Calculated properties

r2SCAN predicts that LaAu3Sc4O12 in Im-3 has an average second-order on-site IFC of La atoms of 161 N/m, an average second-order on-site IFC of Au atoms of 432 N/m, an average second-order on-site IFC of Sc atoms of 225 N/m and an average second-order on-site IFC of O atoms of 199 N/m. r2SCAN predicts that V5Sb4 in I4/m has an average second-order on-site IFC of V atoms of 134 N/m and an average second-order on-site IFC of Sb atoms of 140 N/m. r2SCAN predicts that Zn4O3S in I-42m has an average second-order on-site IFC of Zn atoms of 151 N/m, an average second-order on-site IFC of O atoms of 183 N/m and an average second-order on-site IFC of S atoms of 195 N/m. r2SCAN predicts that Ag2MgSnS4 in P-42m has an average second-order on-site IFC of Ag atoms of 45 N/m, an average second-order on-site IFC of Mg atoms of 103 N/m, an average second-order on-site IFC of Sn atoms of 217 N/m and an average second-order on-site IFC of S atoms of 126 N/m.